Calculated properties

LiNbO3-type ZnTiO3, -4.5% axial strain in the [0001] direction by PET-OMAD-S+D3(BJ) (machine-learned potential) -> E(ε) − E(0) 12.57 meV/atom, uniaxial stress (tension positive) -9.133 GPa
PtNiTe4 (C2/m) by optB88-vdW -> bulk modulus B0 48 GPa
CaMgS2 (P4/mmm) by r2SCAN+D4 -> hole effective mass (harmonic mean over directions) 0.493 m_0
HfSnSe2Te2 (C2/m) by MS0 -> electronic DOS in a window of about ±0.2 eV centered on the Fermi energy 0.367 states/eV per atom
Cu4Hg2SiGeS8 (Pm) by DFT (LDA) -> Cu2HgSiS4–Cu2HgGeS4 mixing energy (Pmn21 endmembers as reference) 1.013 meV/atom
YVSe4 (I41/amd) by MS2 -> hole effective mass (harmonic mean over directions) 0.923 m_0
Mg3Y6CuNi2 (Cmmm) by DFT-PBEsol -> volume 23 Å3/atom
Sr2AsI (R-3m) by evGW0@r2SCAN -> computed energy band gap 2.7 eV